Calculated properties

| Formula | Space group | System | Functional | Result | measured |
|---|---|---|---|---|---|
| Ba-Au-In compound Ba2AuIn3 | No. 8 | +3% biaxial strain in the (001) plane | r²SCAN | lowest zone-center optical phonon frequency (negative if imaginary) 25.06 cm⁻¹ | - |
| Mg2Si | Fm-3m | at 3 GPa | GGA-PBEsol | lowest zone-center optical phonon frequency (negative if imaginary) 277.9 cm⁻¹ | - |
| La-Ag compound La5Ag | No. 123 | +2% biaxial strain in the (110) plane | HSE12s | lowest zone-center optical phonon frequency (negative if imaginary) 39.43 cm⁻¹ | - |
| BeO | P42/mnm | -1.2% biaxial strain in the (100) plane | GGA-PBEsol | lowest zone-center optical phonon frequency (negative if imaginary) 176.4 cm⁻¹; isotropic average of the lattice thermal conductivity tensor at 300 K 233.9 W/(m·K); lattice thermal conductivity κ⊥ (normal to c) at 300 K 185.7 W/(m·K); lattice thermal conductivity κL along c at 300 K 330.3 W/(m·K); average lattice thermal conductivity of the isotopically pure crystal at 300 K 236.2 W/(m·K) | unstrained BeO (P63mc): thermal conductivity = 220 W/(m K); unstrained BeO (alpha, P63mc): thermal conductivity = 2.72 W/(cm K), or 272 W/(m K) (300 K); unstrained BeO (bromellite, P63mc): thermal conductivity = 370 W/(m K) (in the basal plane) |
| Pt-Ag compound PtAg3 | No. 221 | -1% uniaxial strain along [001] | MACE-MPA-0 (machine-learned potential) | lowest zone-center optical phonon frequency (negative if imaginary) 97.08 cm⁻¹ | - |
| Zr-Al compound ZrAl2 | No. 191 | - | GGA-PBEsol | lowest zone-center optical phonon frequency (negative if imaginary) 141.7 cm⁻¹ | - |
| SrVNO2 | No. 46 | - | GGA-PBEsol | lowest zone-center optical phonon frequency (negative if imaginary) -470.9 cm⁻¹ | - |
| La2SbTe | R-3m | - | SevenNet-l3i5 (machine-learned potential) | lowest zone-center optical phonon frequency (negative if imaginary) 79.11 cm⁻¹ | - |